{"formula": "Ge11Sn5", "sg": "P3m1, trigonal", "case": "pressure: 2 GPa", "xc": "GFN1-xTB (tight binding)", "volume per atom [Å3/atom]": 26.0}
{"formula": "AsIn2Sb", "sg": "P-4m2, tetragonal", "xc": "MACE-MPA-0 (machine-learned potential)", "frequency of the lowest Γ-point optical mode (negative values denote imaginary frequencies) [1/cm]": 40.17}
{"formula": "HfVO4", "sg": "P21", "case": "spins alternating (010) planes", "xc": "LDA+U", "largest on-site spin moment [μB]": 1.017}
{"formula": "GeMn3", "sg": "Pm-3m, cubic", "xc": "PBEsol", "formation energy per atom [eV per atom]": -0.07}
{"formula": "WMoO6", "case": "sheet, +0.8% biaxial strain in its plane", "xc": "PET-MAD-S 1.6 (machine-learned potential)", "strain energy per atom [meV per atom]": 1.331, "average in-plane stress σ_2D (+ tensile, − compressive) [N/m]": 1.470}
{"formula": "GaSe", "case": "2D sheet", "xc": "PBE+D3(BJ)", "electron affinity (EA) [eV]": 4.04}
{"formula": "antiperovskite Mn3AlN", "sg": "Pm-3m", "xc": "PBEsol", "volume per atom [Å3/atom]": 10.3}
{"formula": "HfO6Sr2Ti", "sg": "Pmm2, orthorhombic", "case": "shear strain of +2.4% between the [001] and [010] directions", "xc": "PBEsol", "nearest-neighbor distance averaged over all atoms [angstrom]": 2.087, "shortest bond length from Sr to its first coordination sphere [angstrom]": 2.662, "longest Sr bond length in the first coordination shell [angstrom]": 3.165}
{"formula": "AlInO3", "sg": "C2/m, monoclinic", "case": "uniaxial strain ε = +1.5% along [001]", "xc": "PBEsol", "volume per atom [Å3/atom]": 11.9}
{"formula": "YScGaN3", "sg": "P3m1", "xc": "TPSS", "effective mass of electrons [m0]": 0.35}
{"formula": "HfZrSn2Se8", "case": "sheet, on the lattice of HfZrSn2S8", "xc": "LDA", "electron affinity (EA) [eV]": 5.37}
{"formula": "Hf2NbN3", "sg": "P-3m1", "xc": "SevenNet-0 (machine-learned potential)", "volume per atom [Å3/atom]": 11.6}
{"formula": "Co2NiRu3", "sg": "P-3m1, trigonal", "xc": "PBEsol", "formation energy per atom [eV per atom]": 0.29}
{"formula": "MoN2W", "sg": "P-3m1, trigonal", "case": "biaxially strained by +2% in the (0001) plane", "xc": "PBEsol", "near-Fermi-level density of states (DOS, window half-width ≈ 0.2 eV) [states/eV per atom]": 0.460, "Fermi-surface average of v_F [10⁵ m/s]": 6.971}
{"formula": "AlGaIn2O6", "sg": "P-6m2, hexagonal", "case": "shear strain of +4.5% between the [0001] and [11-20] directions", "xc": "HSE06@PBE", "calculated band gap [eV]": 3.10}
{"formula": "O4TiV", "sg": "Cmmm, orthorhombic", "case": "uniaxial strain ε = -0.5% along [001]", "xc": "PBEsol", "near-Fermi-level density of states (DOS, window half-width ≈ 0.2 eV) [states/eV per atom]": 0.449, "degree of spin polarisation around E_F [%]": 96.40, "largest on-site spin moment [μB]": 0.732, "strain energy per atom [meV per atom]": 0.306, "uniaxial stress (tension positive) [GPa]": -1.979}